Calculated properties

| crystal | space group | system | method | remark | result |
|---|---|---|---|---|---|
| Sn2As3O10 | Cm, monoclinic | in the Sn2P3O10 lattice | r2SCAN | - | average nearest-neighbor distance 1.749 Å; mean As-site bond distance (CN = 4) 1.706 Å |
| Nb5Ir | Cmmm, orthorhombic | 12 GPa | MS2 | - | mean density of states in a window of roughly ±0.2 eV centred on EF 0.557 states/eV per atom |
| C3H5N3O8 | Cmc2_1, orthorhombic | - | MACE-MPA-0+D3(BJ) (machine-learned potential) | without LO-TO splitting | maximum zone-center phonon frequency (no LO-TO splitting) 3142 cm^-1 |
| aluminium oxide (Al2O3) | C2/m, monoclinic | - | r2SCAN | - | reciprocal of the direction-averaged inverse hole effective mass 1.429 mₑ |
| ThTeF2 | Pmmn, orthorhombic | - | PBEsol | - | calculated energy band gap 1.23 eV |
| Ba2TiRuO6 | P4/mmm, tetragonal | P4/mmm ordered phase, 33% dissimilar pairs | HSE06 | doubtful: it includes the strain energy of another functional's geometry | energy difference ΔE with respect to the Fm-3m ordered configuration 72.53 meV atom⁻¹ |
| Sr2CdPBi | P2_1/m, monoclinic | - | PBEsol | - | K0 28 GPa |
| Mg3SnSi2O8 | C2/m | +2% biaxial strain in the (100) plane | HSE06 | - | calculated energy band gap 3.30 eV |
| SrAg5 | F-43m, cubic | - | PBEsol | - | K0 78 GPa |
| InAl6P7 | R3m, rhombohedral | under uniaxial strain of +2% in the [11-20] direction | r2SCAN | - | CBM effective mass 0.35 mₑ |
| SiCl2F3I | Cmce, orthorhombic | 1 GPa | r2SCAN+D3(BJ) | - | reciprocal of the direction-averaged inverse hole effective mass 1.233 mₑ |
| Ti8Co4SnSb3 | Cm, monoclinic | - | r2SCAN | - | mean density of states in a window of roughly ±0.4 eV centred on EF 0.732 states/eV per atom |
| Ni3Ag2PtCu9 | Cm, monoclinic | - | r2SCAN | doubtful | average volume per atom 12.5 Å3/atom |
| Ag2Rh5 | I4/mmm, tetragonal | - | PET-OMat-S (machine-learned potential) | - | average volume per atom 15.1 Å3/atom |
| MgPb2SeTe2 | Immm, orthorhombic | - | r2SCAN | - | enthalpy of formation -0.71 eV/atom |
| iron distannide (FeSn2) | Fddd, orthorhombic | ferromagnetic (001) planes stacked antiferromagnetically | HSE06 | - | magnetic moment 0.00 μB/atom |
| Ta3WTi2C6 | P-3m1 | +1% uniaxial strain along [11-20] | r2SCAN | - | cell parameter a 3.120 Å; lattice parameter c 15.19 Å; theoretical density 11.53 g/cm3; average nearest-neighbor distance 2.191 Å; minimum distance from Ti to its nearest neighbors 2.185 Å; distance from Ti to its farthest first-shell neighbor 2.210 Å |
| TiNbCo5Al | Pmm2, orthorhombic | - | LDA | - | mean density of states in a window of roughly ±0.2 eV centred on EF 0.782 states/eV per atom |
| SnGe3O8 | C2/m, monoclinic | - | MACE-MPA-0 (machine-learned potential) | - | average volume per atom 10.4 Å3/atom |
| Au2CuGa | P4/mmm, tetragonal | - | r2SCAN | - | theoretical density 14.16 g/cm3; average nearest-neighbor distance 2.729 Å; cell parameter a 4.244 Å; lattice parameter c 3.433 Å; mean Au-site bond distance (CN = 12) 2.820 Å |
| TiMnPd6 | P4/mmm, tetragonal | 10 GPa | SevenNet-l3i5 (machine-learned potential) | - | single-crystal elastic constant C44 98.28 GPa; ν (Hill average) 0.345; polycrystalline P-wave velocity 5.464 km/s; polycrystalline shear wave velocity 2.656 km/s; Debye characteristic temperature from elastic data 364.8 K |
| Gd2Co2B3C | P1, triclinic | 3 GPa | HSEsol | - | mean density of states in a window of roughly ±0.2 eV centred on EF 0.270 states/eV per atom; spin polarization ratio near the Fermi energy 8.34 %; largest on-site spin moment 7.023 Bohr magnetons |
| Mg2LuWO6 | C2/m | - | PBEsol | - | enthalpy of formation -2.62 eV/atom |
| Sr3Hg2P4 | C2/m | - | LDA | doubtful: it includes the strain energy of another functional's geometry | enthalpy of formation -0.92 eV/atom |